crystal, space group, theory, result
Li3P11, Cm, DFT (r2SCAN), electron mass (at 4° from a) 0.50 m_e; electron mass (at 4° from the normal to the ab plane) 0.69 m_e; electron mass (along b) 0.99 m_e
AuGaLaNi3, P2/m, DFT (r2SCAN), reflectance (450 nm) 52 %; reflectance (550 nm) 60 %; reflectance (633 nm) 62 %; reflectance (650 nm) 62 %
BaCaO12P4, P21/c, DFT (r2SCAN), electron density of states mass 0.53 m_e; effective density of conduction states at 300 K 9.7e+18 per cm³; distance to the next conduction band 0.52 eV; hole mass 36 m_e; hole density of states mass 18 m_e; effective density of valence states at 300 K 2e+21 per cm³
Ca3Zn9Si2, Immm, DFT (r2SCAN), interband ε2 (0.5 eV) 76; interband ε2 (0.75 eV) 54; interband ε2 (1 eV) 47; interband ε2 (1.25 eV) 37; interband ε2 (1.5 eV) 26; interband ε2 (2 eV) 22
AgB2Cl8Cs, P-3, r2SCAN+rVV10, nearest neighbours (B–Cl) 1.86 Å; nearest neighbours (Ag–Cl) 2.77 Å; nearest neighbours (Cs–Cl) 3.52 Å
CuGaIr, P-6m2, DFT (r2SCAN), interband ε2 (0.5 eV) 22; interband ε2 (0.75 eV) 28; interband ε2 (1 eV) 33; interband ε2 (1.25 eV) 33; interband ε2 (1.5 eV) 21; interband ε2 (2 eV) 12
FrNa2S4Sb, I-42m, r2SCAN+rVV10, nearest neighbours (Sb–S) 2.34 Å; nearest neighbours (Na–S) 2.83 Å; nearest neighbours (Fr–S) 3.52 Å
InMoF6, R-3, r2SCAN+U, elastic constant (C15) 2.3 GPa
Ge5TiU3, P63/mcm, DFT (r2SCAN), mean Bader charge (U) 1.32 e; mean Bader charge (Ti) 1.25 e; mean Bader charge (Ge) -1.04 e
Pd2Ag2Ga7, C2/m, DFT (r2SCAN), "electrons per atom (filled shells, Pd 4d) 9.2; band centre from the Fermi level (filled shells, Pd 4d) -3.96 eV; electrons per atom (filled shells, Ag 4d) 9.7; band centre from the Fermi level (filled shells, Ag 4d) -5.40 eV; electrons per atom (filled shells, Ga 4s) 1.2; band centre from the Fermi level (filled shells, Ga 4s) -6.10 eV"
Br3N2Rb4, C2/c, r2SCAN+rVV10, net magnetic moment 0.11 μB per atom
Mg3S2Se, Immm, DFT (r2SCAN), elastic constant (C44) 55.3 GPa; elastic constant (C55) 49.0 GPa; elastic constant (C66) 55.7 GPa
Ce2Cl2NS, Pmc21, r2SCAN+rVV10, calculated whole band gap of the insulating spin 1.65 eV
Ca3USc2As6, C2/m, DFT (r2SCAN), mean Bader basin volume (Ca) 14.0 Å³; mean Bader basin volume (U) 19.8 Å³; mean Bader basin volume (Sc) 11.5 Å³; mean Bader basin volume (As) 33.6 Å³
Ca2Sn, P63/mmc, DFT (r2SCAN), resistivity times mean free path along worst axis 124 ×10⁻¹⁶ Ω m²
C15H6BrF4N, P-1, r2SCAN+rVV10, distance to the next valence band 0.15 eV